Calculated properties

Formula & Space group & Functional & Bulk elastic modulus [GPa] \\
\hline
MgHf2N3F & R-3m & r2SCAN+rVV10 & 164 \\
LaY$_2$N$_3$ & P4/nmm, tetragonal & r²SCAN & 126 \\